We ran vdW-DF-C09 on SrClF (F-43m) (remark: doubtful: the cell and its end members may not have kept one structure) and found that its enthalpy of mixing ΔH_mix from the Fm-3m end members SrF2 and SrCl2 is 200.7 meV per atom.